monoclinic barium diselenide [C2/c, #15]
functional: a model fitted to full electron-phonon transport (PBEsol, on bands fitted to HSE06's)
remark: not converged
highest direction-averaged electron power factor (PF), modelled by a fit to full matrix elements: 3.0 μW/(cm K²)

orthorhombic Y3SiSe2 [Immm, #71]
functional: r2SCAN+rVV10
mean atomic volume: 24.3 Å³ per atom